Formula  Symmetry  Method  Result
tetragonal BeTe₂Zn  I-42d, tetragonal  r2SCAN+rVV10  hole mass (in the ab plane) 0.46 m_e; hole mass (along c) 0.46 m_e
monoclinic H₂SeTl₂  C2/m, monoclinic  r2SCAN+rVV10  hole mass (at 7° from c) 1.1 m_e; hole mass (at 7° from the normal to the bc plane) 1.9 m_e; hole mass (along b) 2.0 m_e
monoclinic F₈La₂Sn  C2/m, monoclinic  DFT (r2SCAN)  hole mass (along b) 1.6 m_e; hole mass (along c) 36 m_e
monoclinic Cs₃Te₆TmY₂  C2/m, monoclinic  r2SCAN+rVV10  hole mass (along b) 0.38 m_e; hole mass (along a) 0.38 m_e; hole mass (normal to the ab plane) 2.8 m_e
monoclinic AgC₂LuO₆  C2/c, monoclinic  DFT (r2SCAN)  hole mass (at 9° from the normal to the ab plane) 8.1 m_e; hole mass (at 9° from a) 16 m_e; hole mass (along b) 21 m_e
monoclinic Ag₂NpRb₂Te₄  C2/m, monoclinic  r2SCAN+rVV10  hole mass (along b) 0.36 m_e; hole mass (at 2° from a) 4.7 m_e
C22H34N2Ni2O20  P-1  r2SCAN+rVV10  hole mass (at 11° from [110]) 38 m_e
Ca2ThPuN4  P2/m  DFT (r2SCAN)  hole mass (at 10° from c) 0.69 m_e; hole mass (along b) 1.0 m_e; hole mass (at 10° from the normal to the bc plane) 2.6 m_e
rhombohedral AlNb₄Te₈  R3m, rhombohedral  r2SCAN+rVV10  hole mass (in the ab plane) 5.3 m_e; hole mass (along c) 2.2 m_e
triclinic LiMo₃O₁₆P₃  P-1, triclinic  r2SCAN+U  hole mass (along a) 2.0 m_e
monoclinic NiO₃Rb₃  C2/m, monoclinic  r2SCAN+U  hole mass (along b) 3.9 m_e; hole mass (along a) 9.8 m_e
triclinic C₆H₁₀N₄O  P-1, triclinic  r2SCAN+rVV10  hole mass (at 16° from a) 3.1 m_e; hole mass (at 20° from the normal to the ac plane) 11 m_e
C4H10ClN  Pnma  r2SCAN+rVV10  hole mass (along a) 3.3 m_e; hole mass (along b) 7.2 m_e; hole mass (along c) 7.4 m_e
GdErCl6  C2  r2SCAN+rVV10  hole mass (at 3° from the normal to the ab plane) 0.83 m_e; hole mass (at 3° from a) 4.0 m_e; hole mass (along b) 4.1 m_e
orthorhombic BiCa₄NSe  Cmcm, orthorhombic  r2SCAN+rVV10  hole mass (along c) 0.29 m_e; hole mass (along b) 0.48 m_e; hole mass (along a) 0.70 m_e
monoclinic Pu₂Rb₂Se₆Zr  C2/m, monoclinic  r2SCAN+rVV10  hole mass (along a) 0.28 m_e; hole mass (along b) 0.86 m_e; hole mass (normal to the ab plane) 25 m_e
Ba2CaCuSb2F14  C2/c  DFT (r2SCAN)  hole mass (along b) 3.6 m_e; hole mass (at 2° from a) 9.7 m_e
tetragonal GdIO₄Sb₂  P4/mmm, tetragonal  DFT (r2SCAN)  hole mass (in the ab plane) 0.47 m_e
orthorhombic InLaTe₂  Amm2, orthorhombic  r2SCAN+rVV10  hole mass (along a) 0.19 m_e; hole mass (along b) 0.23 m_e; hole mass (along c) 3.9 m_e
YB5O9  P21/c  DFT (r2SCAN)  hole mass (at 15° from the normal to the bc plane) 5.0 m_e; hole mass (at 15° from c) 8.9 m_e; hole mass (along b) 9.1 m_e
triclinic AgCa₂CuF₈  P-1, triclinic  DFT (r2SCAN)  hole mass (at 12° from a) 15 m_e; hole mass (at 14° from c) 18 m_e
C4H4Br4O4Pb3  Pbcn  r2SCAN+rVV10  hole mass (along a) 1.4 m_e; hole mass (along c) 1.6 m_e; hole mass (along b) 5.2 m_e
monoclinic F₆SnZr  P2/c, monoclinic  r2SCAN+rVV10  hole mass (at 15° from the normal to the bc plane) 1.0 m_e; hole mass (at 15° from c) 2.1 m_e; hole mass (along b) 2.6 m_e
tetragonal Cu₁₅Nb₂Se₂₀V₃  P-42m, tetragonal  DFT (r2SCAN)  hole mass (in the ab plane) 0.67 m_e; hole mass (along c) 2.9 m_e